At the GGA-PBEsol level, Pb on the Nb site (PbNb) (12-fold site) in Nb3B2 in P4/mbm, #127 (x_Pb = 8.33%) shows a density of states within about 0.4 eV of the Fermi level of 0.384 states/eV per atom.
At the r²SCAN+SOC level, a neutral vacancy on the Nb sublattice (VNb) (8-fold site) in PdNb3Ti4 in Pmmm, #47 (32-atom supercell) shows a density of states within about 0.4 eV of the Fermi level of 1.264 states/eV per atom.
According to r²SCAN, In on the Zn site (InZn) in Zn2Pd3Hf3 in P63/mcm, #193 (1 in every 8 substituted) (remark: doubtful: the average over energy may be far from the value at the Fermi level itself, and can even change the other way) has a density of states within about 0.4 eV of the Fermi level of 0.574 states/eV per atom.
At the GGA-PBEsol level, Al on the B site (AlB) in perovskite-type Rh3LaB (x_Al = 12.5%) shows a density of states within about 0.4 eV of the Fermi level of 0.597 states/eV per atom.
At the r²SCAN level, MoV2B4 in Immm, #71 shows a density of states within about 0.4 eV of the Fermi level of 0.388 states/eV per atom.
At the GGA-PBEsol level, a neutral vacancy on the Rh sublattice (VRh) in Au2RhNb2 in Immm, #71 (35-atom supercell) shows a density of states within about 0.4 eV of the Fermi level of 0.794 states/eV per atom.
At the GGA-PBEsol level, Ge substituting for B (site 1 of 4) in Al3B4N6As in R3m (25% Ge) shows a density of states within about 0.4 eV of the Fermi level of 0.170 states/eV per atom.
At the GGA-PBEsol level, Na on the Sr site (NaSr) (site 2 of 2) in CuSr2Si in R3m, #160 (1 in every 26 substituted) shows a density of states within about 0.4 eV of the Fermi level of 0.678 states/eV per atom.
At the r²SCAN level, MnBa3Sb2O6 in P-3, #147 shows a density of states within about 0.4 eV of the Fermi level of 0.195 states/eV per atom, a spin polarisation near the Fermi level of 18.08 % and a largest spin moment on one atom of 4.255 μB.
At the r²SCAN level, Pb on the Si site (PbSi) in A15 Mo3Si (1 in every 8 substituted) shows a density of states within about 0.4 eV of the Fermi level of 0.478 states/eV per atom.
At the r²SCAN+rVV10 level, Ni on the Al site (NiAl) in AlTi4C3 in P63/mmc, #194 (x_Ni = 16.7%) shows a density of states within about 0.4 eV of the Fermi level of 0.326 states/eV per atom.
According to WC, Ni9HfTi8 in P31m has a density of states within about 0.4 eV of the Fermi level of 1.181 states/eV per atom.
According to BEEF-vdW, Pd on the Co site (PdCo) in CoRu5MoW in Amm2, #38 (1 in every 4 substituted) has a density of states within about 0.4 eV of the Fermi level of 0.878 states/eV per atom.
At the vdW-DF-cx level, CaPd4Ga2Al in R-3m (remark: doubtful) shows a density of states within about 0.4 eV of the Fermi level of 0.359 states/eV per atom.
According to optB86b-vdW, Mo on the Hf site (MoHf) (site 2 of 2) in WZr2Hf2C5 in R3m, #160 (1 in every 6 substituted) (remark: doubtful: the cells may differ in a second way, such as a distortion that only some of them made, so their differences needn't come from the stated change) has a density of states within about 0.4 eV of the Fermi level of 0.265 states/eV per atom.
According to r²SCAN, Ru5CuAl6 in C2/m has a density of states within about 0.4 eV of the Fermi level of 0.492 states/eV per atom.
At the optB86b-vdW level, PtNi2CuAl4 in P4mm shows a density of states within about 0.4 eV of the Fermi level of 0.345 states/eV per atom.
According to LDA, BiZr2Sc2As in I4mm, #107 has a density of states within about 0.4 eV of the Fermi level of 0.878 states/eV per atom.
At the r²SCAN-L level, Au on the Zn site (AuZn) (next to 2 Ga and 1 Zn) in GaZn3Hf2 in Pmm2, #25 (1 in every 18 substituted) shows a density of states within about 0.4 eV of the Fermi level of 0.457 states/eV per atom.
According to HSE06, Li on the Mg site (LiMg) (4-fold site) in beta′-Mg9Si5 (1 in every 18 substituted) has a density of states within about 0.4 eV of the Fermi level of 0.180 states/eV per atom.
According to r²SCAN+rVV10, a neutral Cu-on-In antisite in La3Rh2CuIn3 in P31m (27-atom cell) has a density of states within about 0.4 eV of the Fermi level of 0.639 states/eV per atom.
According to r²SCAN+rVV10+SOC, Pb on the Ge site (PbGe) (site 1 of 2) in Ge3Te4 in R-3m, #166 (1 in every 12 substituted) has a density of states within about 0.4 eV of the Fermi level of 0.498 states/eV per atom.
According to v2-sregTM, Pt2YbB in P6222, #180 has a density of states within about 0.4 eV of the Fermi level of 0.373 states/eV per atom.
According to r²SCAN, a neutral vacancy on the Y sublattice (VY) in ScY2As2 in P4/mbm, #127 (30-atom supercell) has a density of states within about 0.4 eV of the Fermi level of 0.581 states/eV per atom.
According to GGA-PBEsol, Ge on the Si site (GeSi) in CoIrTiSi in F-43m, #216 (1 in every 8 substituted) (remark: not the ground state; doubtful: the moment doesn't fit the electron count, so bands are partly filled on this k-mesh) has a density of states within about 0.4 eV of the Fermi level of 0.499 states/eV per atom, a spin polarisation near the Fermi level of -15.47 %, a net spin moment of the cell of 15.89 μB and a largest spin moment on one atom of 1.463 μB.
According to LDA, Pb on the Zr site (PbZr) in GaZr2N in P63/mmc, #194 (1 in every 16 substituted) has a density of states within about 0.4 eV of the Fermi level of 0.402 states/eV per atom.
At the TASK level, a neutral vacancy on the N sublattice (VN) in Co3RhN in Pm-3m, #221 (40-atom supercell) shows a density of states within about 0.4 eV of the Fermi level of 0.801 states/eV per atom, a spin polarisation near the Fermi level of -86.31 % and a largest spin moment on one atom of 2.052 μB.
According to r²SCAN+rVV10, Co9WNb2 in R3m, #160 has a density of states within about 0.4 eV of the Fermi level of 0.819 states/eV per atom.
According to GGA-PBEsol, Al2CoPt2Pd4 in Cm, #8 has a density of states within about 0.4 eV of the Fermi level of 0.769 states/eV per atom, a spin polarisation near the Fermi level of -46.36 %, a largest spin moment on one atom of 1.680 μB and an energy of mixing from Pd6CoAl2 and Pt6CoAl2 in the Fmmm structure of -8.063 meV/atom.
According to HSE06, Hf on the Zr site (HfZr) in FeMnZrP2 in I-4m2, #119 (1 in every 5 substituted) has a density of states within about 0.4 eV of the Fermi level of 0.297 states/eV per atom.
According to HSE06, a neutral vacancy on the Sr sublattice (VSr) in Al4AgPt3Sr2 in P-4m2, #115 (30-atom supercell) has a density of states within about 0.4 eV of the Fermi level of 0.407 states/eV per atom.
According to r²SCAN, Sc6S5 in C2/m has a density of states within about 0.4 eV of the Fermi level of 0.503 states/eV per atom, a shear modulus (Hill average) of 52.64 GPa, a Young's modulus (Hill average) of 133.4 GPa, a Poisson's ratio (Hill average) of 0.267, a longitudinal speed of sound in a polycrystal of 6.904 km/s and a transverse speed of sound in a polycrystal of 3.890 km/s.